optB88-vdW predicts that a silver-on-platinum substitution in Pt4BaGe12 (Im-3) (1 in every 8 substituted) (remark: doubtful: it includes the strain energy of another functional's geometry) has a substitutional energy of 1.7 eV.
SCAN gives Se substituting for Te in AgAlSTe (I212121) (1 in 8) (remark: doubtful: it includes the strain energy of another functional's geometry) a substitutional energy of -0.7 eV.
r²SCAN gives Cd substituting for Ag in BaMg2AgZn (I4mm) (1 in 9) a substitutional energy of 0.0 eV.
DFT-LDA predicts that a mercury-on-antimony substitution in SbAsS3 (Pnma) (1 in every 8 substituted) (remark: doubtful: it includes the strain energy of another functional's geometry) has a substitutional energy of 1.4 eV.